ScCu4Zn2 (I4/mmm)
functional: r²SCAN
unscreened plasma energy of free electrons: 5.64 eV
least unscreened plasma energy over polarisations: 5.39 eV
lowest plasmon: 12.66 eV
plasmonic quality −ε1/ε2 at 633 nm: 0.86
sunlight absorbed by an opaque piece: 31 %
daylight through a 10 nm film: 35 %

Sc6SnSi2Se3 (C2/m)
functional: r²SCAN
unscreened plasma energy of free electrons: 2.42 eV
least unscreened plasma energy over polarisations: 2.16 eV
lowest plasmon: 16.45 eV
sunlight absorbed by an opaque piece: 55 %
daylight through a 10 nm film: 35 %
width of hyperbolic range: 0.00 eV

Mg3Ni2Si (Fd-3m)
functional: r²SCAN
unscreened plasma energy of free electrons: 4.35 eV
lowest plasmon: 15.81 eV
plasmonic quality −ε1/ε2 at 633 nm: 0.36
sunlight absorbed by an opaque piece: 37 %
daylight through a 10 nm film: 20 %
mean interband ε2 from 800 to 2500 nm: 32

CaZnGa (P63/mmc)
functional: r²SCAN
unscreened plasma energy of free electrons: 5.64 eV
least unscreened plasma energy over polarisations: 4.52 eV
lowest plasmon: 12.36 eV
plasmonic quality −ε1/ε2 at 633 nm: 0.43
sunlight absorbed by an opaque piece: 36 %
daylight through a 10 nm film: 31 %